| formula | symmetry | system | method | remark | result |
|---|---|---|---|---|---|
| amorphous In-Ga-Zn oxide (In:Ga:Zn = 1:4:1) | - | In atom (bonded to 6 O; 3.59 Å from the defect) at interstitial H (charge -1; as a hydroxyl; nearest metals Ga at 2.5 Å, In at 2.7 Å, In at 2.8 Å, In at 3.2 Å and Ga at 3.2 Å) | HSE06 on r²SCAN geometries | such values missed their lab check, which had only other elements; a learned potential made the glass; metals trap two of the electrons, and in HSE06 such forms are almost never as stable as charge +1 | nuclear quadrupole interaction constant C_Q(¹¹⁵In) -190 MHz |
| thermal ALD of Ir on Ir(211) from Ir(EtCp)(chd), then HCOOH | - | doses: 10 Pa for 2 s then 100 Pa for 10 s, with 5 s purges, chd: 1,3-cyclohexadiene | a mean-field microkinetic model on RPBE//rev-vdW-DF2 (worse than guessing on published processes) | this model missed its lab check; every site acts as a step edge in the model; the precursor already loosens a ligand as it lands; the model has no sink for the precursor's carbon, so any that stays limits growth; unlimited, CVD-like growth from an endless supply of gas, with solid C favoured | net Ir atom uptake per ALD cycle at 200 °C 12 atoms/nm²; net Ir atom uptake per ALD cycle at 400 °C 45 atoms/nm² |
| interstitial oxygen near the interface between amorphous ZrO2 and the underlying amorphous Al2O3 | - | 0.9 Å into the amorphous Al2O3 from interface 1, bonded to 2 Al + 1 Zr at charge +2, bonded to 3 Al at charge -2 | HSE06 | one site in one model; a metastable level; the defect moves or rebonds away from this site; not converged with the cell's size; this method missed its lab check; includes rebonding | vertical trap level ET − EV(a-ZrO2) for charge +1 → 0 2.67 eV; relaxation energy after the vertical transition from charge +1 to 0 1.69 eV; ΔQ between the relaxed geometries of charge states +1 and 0 4.2 amu^½ Å |
| tetragonal IrO2 (iridium oxide) | P4_2/mnm | Y at the Ir position (YIr), rich limits set by the pure elements or spontaneous vacancies, ignoring other compounds | r2SCAN | not checked against measurements | solution energy of Y under Ir-rich conditions, relative to bulk Y -5.71 eV; solution energy of Y under O-rich conditions, relative to bulk Y -8.57 eV |
| Cu substituting for Ir at the metastable form of the coincidence interface of IrAl(110) with O-terminated α-quartz SiO2(0001) | - | one solute atom per 1.27 nm², matched at 10:6 surface cells, rotated by 0°, SiO2 strained by 1.4% and -0.6% | r2SCAN | this method missed its lab check; an idealized interface, with no sites tried inside the SiO2; the partner has distorted; the clean interface may be only metastable; the host has moments that may be an artifact; the conductor would break within itself first; the fracture surfaces are metastable; the bare oxygen-rich face may have a lower form | effect of solute on work of separation, per solute atom, Rice-Wang (positive = cohesion-enhancing, negative = embrittling), IrAl-side fracture surface carrying the solute 0.18 eV; solute effect on work of separation, ΔW_sep per unit area, solute on the IrAl cleavage surface 0.02 J m-2 |
| SiH2Cl2* → SiHCl2* + H* on O-precovered, Si-terminated tetragonal WSi2(112) (12.9 O/nm²) | - | 1.24 nm² cell | RPBE//rev-vdW-DF2 | the barrier may be too high, as the path starts above the reactants' lowest state; the surface itself rearranges; the layer rearranges into a higher form than its reference, and a lower one may exist; may include a further rebuilding of the surface | energy of the activated complex relative to the reactant in the gas phase 2.42 eV; coverage-induced shift of the transition-state energy from its clean-surface value, both relative to the gas phase 1.93 eV |
| wurtzite GaN | P63mc | Fe on Ga's site next to O on N's site, charge 0, spin 2, about Cs symmetry, nucleus: Fe with 3 N at 1.98 to 2.07 Å and 1 O at 2.20 Å, part of the defect and with the most spin | r²SCAN on HSE06 geometries | transition-metal guests' couplings missed their lab check; the orbital term is left out, and may be large | isotropic component of the ⁵⁷Fe A tensor -7.02 MHz; anisotropic ⁵⁷Fe hyperfine coupling constant b (A∥ = a + 2b) 5.38 MHz |
| sinoite (disilicon dinitride oxide) | - | C at the N position adjacent to P at the Si position (CN–PSi), charge -1, spin 1/2, about C1 symmetry, nucleus: C with 1 P at 1.71 Å and 2 Si at 1.77 Å, part of the defect, 1.71 Å from the atom with the most spin | r²SCAN on HSE06 geometries | this charge is never the stable one; in a test radical the isotropic part was over 25% off the all-electron value | A_iso(¹³C) 6.11 MHz; dipolar part of the ¹³C hyperfine interaction, (A∥ − A_iso)/2 1.60 MHz |
| aqueous Sn–N bond scission via acid hydrolysis with H3O⁺ in a SnF3-NHSn(OH)3 cluster representing the oxidized surface of tin nitride | - | 3 further explicit waters, etchant at 1 mol/L, hydrolysis | LC-ωPBE-D3(BJ)/SMD//B3LYP-D4 | this method missed its lab check; the metal has fewer neighbors than in many solids, so may react far more easily than its film; the metal may hold too few waters; ωB97M-V's barriers on metals are below measured ones; forms with a further bridge, which can be much lower, were left out | activation free energy at 25 °C (largest rise from the reactants or any earlier minimum) 94.9 kJ mol⁻¹; log10 of the per-bond transition state theory rate in s⁻¹ at 25 °C in 1 M etchant -3.8 |
| gas-phase dissociative ionization e⁻ + YCl2(NHtBu) → YCl(NHtBu)⁺ (rearranged) + Cl + 2 e⁻ | - | - | r²SCAN-D4//ωB97X-D3(BJ) | not checked against measurements | thermodynamic threshold energy at 0 K 10.88 eV |
| tetragonal HfSiO4 (hafnium silicate) | I4_1/amd | F at the O position adjacent to P at the Si position (FO–PSi), charge -1, spin 1/2, about C1 symmetry, nucleus: O with 1 Si at 1.66 Å and 2 Hf at 2.11 to 2.12 Å, 2.71 Å from the atom with the most spin | HSE06 | this charge is never the stable one | p-orbital spin population in the atom's PAW sphere 0.007 electrons |
| initially bare Ru(0001), then modified (added O: 11.9 per nm²) | - | recoil ejection of O from the surface, kick along the outward normal to the O atom, which has 3 O-Ru bonds to the surface and is outermost, 0.76 nm² cell at 0 K, one trajectory after a recoil of 5.392 eV | r²SCAN molecular dynamics | - | instantaneous Ek of O in the surface-normal direction at 7.06 fs 3.66 eV; instantaneous Ek of O in the surface-normal direction at 16.97 fs 1.40 eV; instantaneous Ek of O in the surface-normal direction at 32.61 fs 0.63 eV; instantaneous Ek of O in the surface-normal direction at 53.61 fs 0.36 eV |
| monoclinic hafnium oxide | P2_1/c | vanadium at the Hf position, charge 0, spin 1/2, about C1 symmetry, nucleus: Hf with 7 O at 2.03 to 2.26 Å, 3.19 Å from the atom with the most spin | DD-PBE0 on HSE06 geometries | - | spin-up minus spin-down electron count in the atom's Voronoi cell 0.001 electrons |
| the aqueous cleavage of the Ge-O bond of Ge(OH)3-OGe(OH)3 (a cluster model of GeO2) by H3PO4 | - | 6 further explicit waters, etchant at 1 mol/L, associative path | ωB97M-V/SMD//B3LYP-D4 | this method missed its lab check | electronic energy of the reactant complex relative to the isolated reactants -75.7 kJ mol⁻¹; electronic energy of the first transition state (Ge-O bond formation) relative to the separated reactants -50.4 kJ mol⁻¹; relative electronic energy of the first intermediate (adduct, separated reactants = 0) -58.3 kJ mol⁻¹; ΔE_elec of the H-transfer transition state TS2 vs. separated reactants -54.2 kJ mol⁻¹; electronic energy ΔE of intermediate 2 (adduct) referenced to the free reactants -61.7 kJ mol⁻¹; electronic energy of the post-reactive complex measured from the reactants at infinite separation -79.1 kJ mol⁻¹ |
| amorphous GaZnO_x (Ga/Zn = 1/5) | - | Ga atom (with a share of the trapped electrons; neighbours O at 1.91, 1.93 and 1.94 Å; nearest metal Zn at 2.54 Å; 1.44 Å from the defect) at an O vacancy with one H 2.1 Å away (charge -1; as H on metal; the missing O was bonded to 1 Ga and 2 Zn; the metals nearest to the vacant site are Ga at 1.4 Å, Zn at 1.7 Å, Zn at 1.7 Å, Zn at 2.9 Å and Ga at 3.2 Å) | HSE06 on r²SCAN geometries | such values missed their lab check; a learned potential made the glass; metals trap two of the electrons, and in HSE06 such forms are almost never as stable as charge +1 | ⁷¹Ga quadrupole coupling C_Q (eQV_zz/h) -22.1 MHz; quadrupolar asymmetry parameter ηQ 0.33 |
| NbN | P-6m2 | Li on Nb's site, rich limits set by the pure elements or spontaneous vacancies, ignoring other compounds | r2SCAN | not checked against measurements | solution energy of Li under Nb-rich conditions, relative to bulk Li 2.30 eV; solution energy of Li under N-rich conditions, relative to bulk Li -0.35 eV |
| Si (silicon) | - | substitutional Zn dopant adjacent to Cr at an interstitial site (Zn_Si–Cr_i), charge +1, spin 3/2, about C3v symmetry, nucleus: Cr with 1 Zn at 2.45 Å and 9 Si at 2.57 to 2.87 Å, part of the defect and with the most spin | HSE06 | transition-metal guests' couplings missed their lab check; may be spin-contaminated; the orbital term is left out, and may be large | ⁵³Cr isotropic hyperfine parameter a 17.5 MHz; ⁵³Cr dipolar hyperfine coupling A_dip (A∥ = A_iso + 2A_dip) 1.52 MHz |
| SiO2 on the polar faces of GaN | - | N atom (bonded to 1 Si at 1.69 Å and 3 Ga at 1.98 to 2.04 Å; bonded to the added Si; 1.5 Å into the GaN from the interface at the Ga face (0001) of GaN) at a Ga dangling bond (backed by three N) with Si in place of the Ga (charge +2; 1.3 Å into the GaN from the interface at the Ga face (0001) of GaN) in a stack | PBEsol ΔSCF on HSE06 geometries | atoms' shifts narrowly missed their lab check; one small model of the interface | N 1s binding energy shift with respect to the same atom without the defect 1.71 eV; N 1s core-level shift in the initial-state approximation, with respect to the same atom in the absence of the defect 1.63 eV; N 1s ΔBE, final-state part (with defect minus without, same atom) 0.08 eV |
| amorphous InGaO_x (In/Ga = 1/2) | - | O atom (bonded to 3 Ga at 1.89 to 1.90 Å), defect-free, quenched sample 6 | r2SCAN | such values missed their lab check; a learned potential made the glass | ¹⁷O quadrupolar coupling constant C_Q 5.94 MHz; quadrupolar asymmetry parameter ηQ 0.20 |
| amorphous mixed oxide of indium, gallium and zinc in the atomic proportions 4:1:1 | - | H atom (neighbours Zn at 1.67 Å (which has 3 O), In at 2.14 Å (5 O); nearest O at 2.39 and 2.71 Å) at an O vacancy with one H 2.0 Å away (charge 0; as H on metal; the missing O was bonded to 3 In and 1 Zn; the metals nearest to the vacant site are In at 1.9 Å, Ga at 1.9 Å, In at 2.5 Å, In at 3.0 Å and Zn at 3.0 Å) | r2SCAN | not checked against measurements; a learned potential made the glass; the structure isn't a minimum in HSE06; it may ionize in a larger cell; this form is never the stable one in HSE06 | isotropic part of the ¹H hyperfine tensor 97 MHz; ¹H A-tensor principal value (smallest by absolute value) 95.0 MHz; ¹H hyperfine coupling tensor principal component (intermediate in magnitude) 95.0 MHz; principal ¹H hyperfine coupling constant of greatest magnitude 102 MHz |
| GaAs (gallium arsenide) | - | Si at the As position adjacent to the Ga vacancy (SiAs–VGa), net spin 0 μB at charge -2 and 1 μB at charge -3 | HSE06 | the pair isn't bound at some charges | mass-weighted atomic displacement between the relaxed -2 and -3 charge states 2.35 amu^½ Å; ΔR_max between charge states -2 and -3 0.21 Å |
| gas-phase dissociative electron attachment e⁻ + SbMe2(NEtMe) → SbMe2 + NEtMe⁻ | - | - | PBE0-D3(BJ)//ωB97X-D3(BJ) | not checked against measurements | thermodynamic threshold energy at 0 K 1.60 eV |
| clean (110) facet of In0.5Ga0.5As | - | etch step CH3F(g) → CH3 (on 1 As) + F (on 1 Ga) (CH3F breaking its C-F bond), 1.46 nm² cell | r²SCAN+rVV10 | the alloy is an ordered stand-in; charges from the smooth valence density | total QTAIM charge of the gas-derived atoms at the transition state -0.26 e; total Bader charge Q of the gas-derived atoms in the adsorbed-product structure -0.90 e |
| tetragonal (P4mm) PbZr0.5Ti0.5O3(001) sandwiched between short-circuited Pd(001) electrodes | - | 17 cation planes thick, ending in PbO, ordered alloy, fcc Pd strained to fit the film, single domain | RPBE on r²SCAN+rVV10 geometries | the same calculation in HSE06 missed its lab check; an interface reacted | electron injection barrier at the electrode from which the polarization points away 1.61 eV; electron barrier height for polarization directed toward the interface 1.82 eV; p-type Schottky barrier with polarisation pointing away from the interface 0.87 eV; Φp (P pointing toward the interface) 0.67 eV |
| solid Re(Me)4O | - | molecular crystal, space group C2/c, 2 formula units per primitive cell | rev-vdW-DF2 | this method missed its lab check on differences between like compounds; probably too high, as the crystal has no thermal expansion or disorder | ΔS_sub(298 K, 1 bar) 183 J/(mol K) |
| isolated Al adatom at an W-alloyed A-type step edge on Al(111) (W in alternate edge sites) | - | - | transition-state theory on RPBE with PBEsol's prefactor | the same calculation in r2SCAN+rVV10 missed its lab check on barriers; the adatom is metastable, as it's lower once it enters or rearranges the surface; probably depends on the cell's size; the added element's arrangement is assumed; only a scale, as the barrier is under 3 kT | step-edge exchange rate per path for adatom descent at 25 °C 2.1e+12 s⁻¹; step-edge exchange rate per path for adatom descent at 100 °C 2.3e+12 s⁻¹; step-edge exchange rate per path for adatom descent at 250 °C 2.5e+12 s⁻¹; step-edge exchange rate per path for adatom descent at 400 °C 2.7e+12 s⁻¹ |
| cubic InAs (indium arsenide) | F-43m | under a constant hydrostatic pressure of 4 GPa, in tension along [100], other stresses relaxed, stress and strain counted from the hydrostatic state | PBEsol | - | true tensile stress at 15% strain 9.14 GPa; true tensile stress at 17.5% strain 10.7 GPa; true tensile stress at 20% strain 12.0 GPa |
| the aqueous cleavage of the Hf-O bond of HfF3-OSi(OH)3 (a cluster model of a silicate of Hf) by F⁻ | - | 3 further explicit waters, etchant at 1 mol/L, a path on which the metal first binds the new group | LC-ωPBE-D3(BJ)/SMD//B3LYP-D4 | this method missed its lab check; the metal has fewer neighbors than in many solids, so may react far more easily than its film; the metal may hold too few waters; ωB97M-V's barriers on metals are below measured ones; forms with a further bridge, which can be much lower, were left out | activation free energy at 25 °C (largest rise from the reactants or any earlier minimum) 55.1 kJ mol⁻¹; log10 of the per-bond transition state theory rate in s⁻¹ at 25 °C in 1 M etchant 3.1 |
| unsupported ultrathin film of rutile-phase TiO2 (P42/mnm) consisting of 10 cation planes parallel to (001) | - | 2×2 cell, with 3 × (O added as a peroxide) on each face per 84 Å² cell | r²SCAN+rVV10 | not checked against measurements | bulk-referenced out-of-plane strain between cation planes 1 and 2 (labeled from the surface, two-face average) -28.7 %; bulk-referenced out-of-plane strain between cation planes 2 and 3 (labeled from the surface, two-face average) 25.1 %; bulk-referenced out-of-plane strain between cation planes 3 and 4 (labeled from the surface, two-face average) -19.2 %; bulk-referenced out-of-plane strain between cation planes 4 and 5 (labeled from the surface, two-face average) 18.6 %; bulk-referenced out-of-plane strain between cation planes 5 and 6 (labeled from the surface, two-face average) -17.0 % |
| Si-Si scission by HF2⁻(aq) (Si model cluster: SiH(SiH3)2-SiH3) | - | 1 further explicit water, etchant at 1 mol/L, associative path | DLPNO-CCSD(T)/CBS//B3LYP-D4 plus ωB97M-V/SMD solvation | this method missed its lab check; with so few waters the separated reactants lie too high, so the etchant seems too reactive | Gibbs free energy of the reactant complex relative to the separated reactants at 25 °C 35.4 kJ mol⁻¹; activation free energy from the separated reactants to the first transition state (Si–F bond formation) at 25 °C 78.6 kJ mol⁻¹; Gibbs free energy of the first intermediate (adduct) relative to the separated reactants at 25 °C 73.3 kJ mol⁻¹; G(INT2) − G(separated reactants) at 25 °C (bond broken, new group on the center) 112.0 kJ mol⁻¹; ΔG of the product complex vs. separated reactants (25 °C) -40.7 kJ mol⁻¹ |
| a-Si3N4 carrying 4.3 F and 4.3 NH per square nanometre | - | surface Si atom (bonded to 4 N, and to N of the adsorbate; 1.5 Å below the adsorbate-free surface's top heavy atom) beside intact adsorbed aniline, coverage 0.86 per nm² | PBEsol ΔSCF on r²SCAN+rVV10 geometries | its lab check passed, but had no case like this; one small patch, and a learned potential made the glass; the surface is metastable, as it has a lower form | Si 2p3/2 binding energy (referenced to the vacuum level of the adsorbate-free surface, calibrated to one measured line) 106.86 eV; silicon 2p3/2 core-electron binding energy shift (ΔCEBE) from the same level in the substrate 0.00 eV |
| B_C + H near the 4H-SiC/SiO2 interface (polar faces) | - | 1.3 Å into the 4H-SiC from interface 1, the Si face, (0001), of 4H-SiC against SiO2 | TASK | one site in one model; one charge is only metastable; its depth differs with its charge; the same calculation in HSE06 missed its lab check | thermodynamic transition level ε(+1/0) relative to the 4H-SiC valence band maximum -0.18 eV |